PET-OMat-S (machine-learned potential) gives ScTaC2 (R-3m) a lowest zone-center optical phonon frequency (negative if imaginary) of 167.9 cm⁻¹. GGA-PBE predicts that WMo2Si6 (C222) has a lowest zone-center optical phonon frequency (negative if imaginary) of 166.5 cm⁻¹.